Task: estimate the PET-OMAD-S (machine-learned potential) result for CdHg3Te4 (I-42m) (+1% biaxial strain in the (100) plane).
Answer: elastic strain energy 0.605 meV per atom and average in-plane stress (tensile positive) 0.270 GPa